compound; space group; system; method; intrinsic resistivity at 300 K [micro-ohm cm]
Co3NiSi8; Pm-3m; +1.5% biaxial strain in the (110) plane; DFT (PBEsol); 9
Zr₂RuRh intermetallic; Fm3̄m; -; r2SCAN meta-GGA; 29